Simulation summary

Calculations on K₂NaLiS₂ in P4̄m2 with r²SCAN yield an electron effective mass of 0.34 m_e.
Calculations on Cs₂RbInF₆ in R3̄ with vdW-DF yield an electron effective mass of 0.60 m_e.
With r²SCAN, we obtain for FeTeSe in Pmn2₁ an electron effective mass of 1.40 m_e.
Calculations on RbTlSb2S4 in C2 with r²SCAN yield an electron effective mass of 0.65 m_e.